hcp Os (at 4.5 GPa) was studied in DFT-PBE, where its density of states within about 0.2 eV of the Fermi level equals 0.592 states/eV per atom, its mean Fermi velocity equals 7.785 10⁵ m/s, its Drude plasma energy (mean over directions) equals 8.446 eV, its Drude plasma energy (in the basal plane) equals 7.962 eV, its Drude plasma energy (along c) equals 9.338 eV and its resistivity times mean free path, ρλ (mean over directions) equals 5.546 10⁻¹⁶ Ω m².